Task: estimate the HSE06-D3(BJ)//r2SCAN+rVV10 result for the reaction MoCl5 → MoCl4* + Cl* at a full inhibitor layer of hexanethiol (bound by HexSH + OH* → C6H13S* + H2O; 4.5 per nm²), less one molecule per cell, on amorphous Al2O3 with 7.2 OH per nm² (1.11 nm² cell) (remark: not checked against measurements; in the adsorbed product the ligand only bridges to the surface; its electronic state is in doubt; one patch of a glass that a learned potential made; the slab has a lower form).
Answer: reaction energy (from the separated reactants to the adsorbed products) -0.46 eV

Task: estimate the DFT (r2SCAN) result for interstitial O2 in amorphous In-Ga-O (In:Ga = 1:5) (at a void-edge site hosting molecular O2 (S = 1) at q = 0, neither O coordinated to a metal) (remark: a learned potential made the glass; not checked against measurements, and a related check on crystals missed; one site in one model).
Answer: effective correlation energy U 0.21 eV

Q: What does rev-vdW-DF2 give for CH3(ads) on W(110) (periodic surface cell of 1.14 square nanometres)?
A: The work function (0.9 per nm²) is 4.70 eV, the mean Bader charge per adsorbate (0.9 per nm²) is -0.52 e, the work function (3.5 per nm²) is 3.90 eV, the mean Bader charge per adsorbate (3.5 per nm²) is -0.55 e, the work function (5.3 per nm²) is 3.49 eV and the mean Bader charge per adsorbate (5.3 per nm²) is -0.56 e.

Q: What does hybrid DFT (HSE06) give for interstitial H near the interface of amorphous SiO2 on amorphous InGaZnO4 (model 2) (0.8 Å into the amorphous InGaZnO4 from interface 2, bonded to 1 O at charge +1, bonded to 1 Ga + 1 In at charge -1) (remark: one site in one model; one charge is only metastable; the glass itself may hold the carrier; its depth differs with its charge; this method missed its lab check)?
A: The transition level above valence band of amorphous InGaZnO4 (+1/-1) is 3.51 eV, the transition level below conduction band of amorphous InGaZnO4 (+1/-1) is -0.89 eV, the transition level above valence band of amorphous SiO2 (+1/-1) is 4.24 eV and the transition level below conduction band of amorphous SiO2 (+1/-1) is 3.23 eV.

Task: estimate the RPBE result for the Σ19 (331)[1-10] symmetric tilt grain boundary in fcc Cu (remark: not checked against measurements).
Answer: work of separation 1.88 J/m²

Task: estimate the DFT (r2SCAN) result for the (331) twin boundary in C54 TiSi2 (with a the shortest axis and c the longest) (remark: not checked against measurements).
Answer: grain boundary energy 0.984 J/m² and excess volume per area 0.01 Å

Task: estimate the DFT (r2SCAN) result for one H atom captured in an O vacancy in a-InGaZnO_x (In:Ga:Zn = 1:1:4) (defect charge 0, H lying 2.82 Å from the closest O and bound to Zn at 1.71 and 1.75 Å and to In at 2.30 Å) (remark: a learned potential made the glass).
Answer: Bader charge of H -0.46 e

Task: estimate the r2SCAN+rVV10//rev-vdW-DF2 result for SiClI3(ads) on Mo5Si3(110) with Si termination (remark: the same calculation in rev-vdW-DF2 missed its lab check on binding energies; some starts fell apart, so it may be short-lived).
Answer: harmonic free energy of adsorption at 10 Pa (200 °C) -1.05 eV, harmonic free energy of adsorption at 10 Pa (300 °C) -0.78 eV and harmonic free energy of adsorption at 10 Pa (400 °C) -0.50 eV

Task: estimate the DFT (PBEsol) result for H diffusion along the Σ11 (113)[1-10] symmetric tilt grain boundary in fcc Al (remark: the same calculation in r2SCAN missed its lab check).
Answer: energy of the substitutional H above the most stable state of H there 0.49 eV and energy of the interstitial H above the most stable state of H there 0.00 eV

Task: estimate the PBE0-D3(BJ)//ωB97X-D3(BJ) result for the gas-phase dissociative ionization e⁻ + TaHCl4 → TaHCl3 + Cl⁺ + 2 e⁻ (remark: not checked against measurements).
Answer: thermochemical threshold energy at 0 K 16.97 eV

Q: What does RPBE on rescaled r2SCAN geometries give for a freestanding 1.78-nm-thick (111)-oriented thin film of cubic iridium (Ir) [Fm-3m] (slab of 8 atomic layers, ordered H adlayer (7.8 atoms/nm²) on the top surface, 300 K, transport along [1-21]) (remark: not checked against measurements)?
A: The ballistic conductance per width is 33.1 G₀/nm, the ballistic conductance per cross-sectional area is 1.43 ×10¹⁵ S/m², the ratio to the bulk's ballistic conductance per area is 0.723, the ratio to the bulk's conductivity (at the same constant relaxation time) is 0.569 and the ratio to the clean film's ballistic conductance (along the same crystal direction) is 0.872.

Q: What does HSE06 + Boltzmann transport with a constant mean free path give for cubic Li2PtSb [F-43m] (r2SCAN lattice parameters and atomic positions) (remark: not checked against measurements)?
A: The transverse orbital magnetoresistance Δρ/ρ (averaged over three axes, with field times mean free path at 100 T nm) is 0.53 %, the transverse orbital magnetoresistance Δρ/ρ (averaged over three axes, with field times mean free path at 1000 T nm) is 18 %, the longitudinal orbital magnetoresistance Δρ/ρ (averaged over three axes, with field times mean free path at 100 T nm) is 0.53 % and the longitudinal orbital magnetoresistance Δρ/ρ (averaged over three axes, with field times mean free path at 1000 T nm) is 16 %.

Task: estimate the DFT (r2SCAN) result for an O atom (bonded to 1 In and 2 Ga; 3.67 Å from the defect) at an O vacancy (charge 0; the missing O was bonded to 1 Ga and 2 Zn; nearest metals Ga at 1.5 Å, Zn at 1.7 Å, Zn at 1.9 Å, Ga at 2.7 Å and Ga at 2.7 Å) in a-InGaZnO4 obtained at a quenching rate of 270 K ps⁻¹ (remark: not checked against measurements; a learned potential made the glass; includes a lasting rearrangement of the glass; with the core hole its sign may differ).
Answer: initial-state O 1s binding-energy shift (relative to its element's mean in the defect-free film) -0.29 eV and initial-state O 1s binding-energy shift (relative to the same atom without the defect) -0.14 eV

Q: What does PBEsol + defect scattering theory give for cubic PtAl [P2_13] (remark: not checked against measurements; this defect holds the excess only above a site fraction of about 3e-07 at 400 °C; only the initial slope, as a whole at.% may add far less; may not be converged with the cell's size)?
A: The residual resistivity per at.% of excess Al (dilute limit, with Al on Pt's site as the compensating defect) is 52.4 μΩ cm.

Q: What does HSE06 on r2SCAN+rVV10 geometries give for wurtzite AlN alloyed with Gd at 33.3% of the cation sites ((0001) film, biaxial strain ε = +2%, one quasi-random cation arrangement in an Al32Gd16N48 cell) (remark: this method missed its lab check; 4f levels left out)?
A: The calculated band gap (counting any defect levels) is 3.52 eV.

Task: estimate the DFT (r2SCAN) result for cubic carbon (C) [Fd-3m] (fully relaxed (111)[1-10] shear deformation).
Answer: volume change (at 1.4% shear strain) 0.0 %, volume change (at 3.5% shear strain) 0.0 %, volume change (at 7% shear strain) 0.1 %, volume change (at 10.5% shear strain) 0.3 %, volume change (at 14% shear strain) 0.6 % and volume change (at 17.5% shear strain) 0.9 %

Task: estimate the PBEsol on HSE06 geometries result for Mg on Si's site in 4H-SiC [P63mc] (4H polytype, charge -1, spin 1/2, on the quasi-cubic site of Si, about Cs symmetry, nucleus: C with 4 Si at 1.88 to 1.90 Å, 2.88 Å from the atom with the most spin, mean of 2 alike) (remark: a mean over unlike nuclei or directions).
Answer: isotropic ¹³C hyperfine coupling a 7.76 MHz, axial ¹³C hyperfine coupling b (A∥ = a + 2b) 6.75 MHz and net spin on the atom (in its Voronoi cell) 0.062 electrons

Task: estimate the B3LYP-D4/C-PCM with no outer waters result for [Fe(C2H5NO2)(OH)(H2O)4]²⁺ in aqueous solution (octahedral, sextet, ligand bound by 1 carboxyl O, protonated at amine N; ligand, in any protonation state: glycinate).
Answer: bond length from Fe to the ligand's carboxyl O 2.015 Å, bond length from Fe to hydroxide 1.841 Å, shortest bond length from Fe to water 2.075 Å and longest bond length from Fe to water 2.203 Å

Task: estimate the LAK result for hexagonal Y5Ge3 [P6_3/mcm] (r2SCAN lattice parameters and atomic positions).
Answer: mean Fermi velocity 2.43 ×10⁵ m/s

Q: What does r2SCAN on r2SCAN+rVV10 geometries give for a surface O atom (bonded to 2 Mo, and to Si of the adsorbate; 0.5 Å above the adsorbate-free surface's top heavy atom) beside reacted Si(OEt)4 (split into C6H15O3Si (on Mo and O) and C2H5O (on Mo)) on Mo(110)-(2×1) with 0.5 ML of O in threefold hollow sites (surface coverage 0.89 nm⁻²) (remark: other products may be lower)?
A: The Bader charge of O (ground state) is -1.44 e and the Bader charge of O (with the core hole, counting its charge) is -0.89 e.

Q: What does hybrid DFT (HSE06) give for Cr-for-S substitution in a freestanding 2H-phase MoS2 monolayer (remark: such sites, shapes and spins missed their lab check)?
A: The net spin moment (charge +1) is 5 μB, the distance from the Cr atom to its nearest neighbour, Mo (charge +1) is 2.88 Å, the Bader charge of the Cr atom (charge +1) is 0.75 e, the distance from the Cr atom to its nearest neighbour, Mo (charge 0) is 2.77 Å, the Bader charge of the Cr atom (charge 0) is 0.73 e and the distance from the Cr atom to its nearest neighbour, Mo (charge -1) is 2.74 Å.

Task: estimate the r2SCAN+rVV10 result for initially bare Ni(111), after adsorbing 6.4 Cl per nm² (0.62 nm² cell).
Answer: number of broken back bonds in the cell 0.0

Q: What does r2SCAN+rVV10 give for a (001)-oriented polar orthorhombic ZrO2 film (space group Pca2_1) between two short-circuited IrAl(110) electrodes (MFM stack with abrupt interfaces, single-domain FE of 8 cation layers, CsCl-type IrAl strained to the FE lattice, P counted from nonpolar cubic fluorite) (remark: not checked against measurements; sensitive to the k-mesh)?
A: The electric displacement field in the film's middle is 58.3 μC/cm².

Q: What does transition-state theory on ωB97M-V//r2SCAN+rVV10 give for the reaction N-H* + HfCl4 → N-HfCl3* + HCl at a full inhibitor layer of HCOOH (bound by HCOOH + NH2* → CHO2* + NH3; 4.3 per nm²) on amorphous Si3N4 with 4.3 NH2 and 4.3 NH per nm² (1.16 nm² cell, gas at 10 Pa) (remark: not checked against measurements; its edge-sharing tetrahedra may be unusually reactive; one patch of a glass that a learned potential made; the slab has a lower form; with estimated vibrations)?
A: The Arrhenius activation energy of the reaction from the adsorbed state (250 °C) is 2.00 eV, the log10 of the rate constant of the reaction from the adsorbed state in s⁻¹ (250 °C) is -6.1 and the log10 of the reaction probability per collision (250 °C) is -6.1.

Q: What does rev-vdW-DF2 give for the reaction CpH* → (Cp)* + H* on Mo/N-terminated β-Mo2N(001) (remark: not checked against measurements)?
A: The reaction energy (each species adsorbed separately) is 0.10 eV.

Q: What does ωB97M-V//ωB97X-D3(BJ) give for the gas-phase dissociation SiBr(NMe2)3⁺ → SiBr(NMe2)2⁺ + NMe2 (remark: not checked against measurements)?
A: The dissociation energy at 0 K is 2.26 eV.

Q: What does ωB97X-D3(BJ) give for gaseous SeCl(SH)⁺ (doublet, cation of: chloro(sulfanyl)selenium)?
A: The Se-Cl distance is 2.080 Å, the Se-S distance is 2.124 Å and the Cl-Se-S angle is 99 degrees.

Q: What does rev-vdW-DF2 give for the reaction Ir(acac)3* → Ir(acac)2* + acac* on Si-terminated IrSi(011) (axes b < a < c) (acac: acetylacetonate) (remark: DFT didn't follow the whole path)?
A: The Ir-O distance in the transition state (breaking bond) is 2.07 Å, the magnitude of the transition state's imaginary frequency (rigid slab) is 76 cm-1, the net Bader charge on the adsorbate in the transition state is -1.04 e and the zero-point correction to the forward barrier is -0.06 eV.

Task: estimate the PBEsol on r2SCAN+rVV10 geometries result for an anatase TiO2 supercell of 16 formula units with 2 Ti replaced by B and 1 O vacancy (minimum-energy configuration among those examined, no residual stress, sp. gr. P-1, anatase parent-cell axes (a ≤ b)) (remark: this method missed its lab check).
Answer: optical permittivity along a 6.01, optical permittivity along b 5.69 and optical permittivity along c 5.54

Task: estimate the r2SCAN+rVV10 on rescaled rev-vdW-DF2 geometries result for the Cl adatom on the Si-terminated CoSi2(111) surface (chlorine coverage of 2.0 nm⁻², most stable position) (remark: the same calculation in rev-vdW-DF2 missed its lab check on pure metals; the thin clean slab is slightly more stable with its upper planes slid).
Answer: adsorption energy (Cl taken from gaseous HCl minus ½ H2, negative if exothermic) -1.00 eV

Task: estimate the PBE0-D3(BJ) result for the gas-phase reaction Ir(CO)4 → Ir(CO)3 + CO.
Answer: Ir-C distance to the leaving ligand in the reactant 1.915 Å, total Wiberg-Mayer bond order to the leaving ligand 0.83, relaxed force constant of the bond that breaks 304 N/m, Bader charge on the leaving ligand in the reactant -0.15 e and electronic dissociation energy to unrelaxed fragments 181 kJ/mol

Task: estimate the PBEsol + Landauer transport result for the asymmetric 48.9° grain boundary (1 -4 0)/(-10 -2 7) (Σ51) in CsCl-type RuAl (remark: the same calculation in r2SCAN missed its lab check on pure metals' clean boundaries; without spin, though a magnetic state lies lower).
Answer: specific resistance 1.63 fΩ m², mean electron reflection probability (incident from the (1 -4 0) grain) 67.8 %, mean electron reflection probability (incident from the (-10 -2 7) grain) 69.2 % and Landauer conductance per area 0.4193 ×10¹⁵ S/m²